First-principles data

We ran r²SCAN on r²SCAN+rVV10 geometries on a Ru atom (in C10H9Ru; bonded to 10 C) of the adsorbed product of the step RuCp2 → C10H9Ru* + H* (RuCp2 dissociates at a C-H bond of a ring) on Ru(0001), with a quarter layer of O in hcp hollows (2×2) (coverage 0.99 per nm²) (remark: the product may have lower forms) and found that its ground-state Bader charge of Ru is 0.65 e, its Bader charge of Ru with the core hole (hole charge included) is 0.38 e and its extra electrons in the adsorbate's Bader volumes with the core hole relative to the ground state (overestimate of charge transfer) is 0.69. When a surface Ru atom (bonded to H, 6 Al and 4 Ru; level with the adsorbate-free surface's top heavy atom; one of 2 alike) beside reacted H2S (split into S (on Al and Ru) and 2 × H (on Ru)) on bare RuAl(110) (coverage 1.00 per nm²) is calculated with r²SCAN on r²SCAN+rVV10 geometries (remark: other products may be lower), the ground-state Bader charge of Ru is -1.63 e and the Bader charge of Ru with the core hole (hole charge included) is -1.49 e.